DFT results

With r2SCAN meta-GGA, we obtain for CsHP2MoO9 [P2_1/c] a formation energy of -2.2 eV/atom.
With rVV10, we obtain for C6H6N2O4Se [Cc] a formation energy of -0.1 eV/atom.
Calculations on ZnTi4In5 [P4/mmm] with vdW-DF3-opt2 yield a formation energy of -0.1 eV/atom.
With DFT (PBEsol), we obtain for DyCu2Pb2 [I4/mmm] (remark: doubtful) a formation energy of -0.1 eV/atom.
Calculations on Nb5VCoCu [Pmm2] with PET-OMat-S (machine-learned potential) yield a formation energy of 0.1 eV/atom.
With DFT (PBEsol), we obtain for MgSc3O [Pm-3m] a formation energy of -1.3 eV/atom.
Calculations on SnGe14Si [P3m1] with DFT-LDA yield a formation energy of 0.0 eV/atom.
With MS2, we obtain for Mg6PbO8 [Fm-3m] (remark: doubtful: it includes the strain energy of another functional's geometry) a formation energy of -2.3 eV/atom.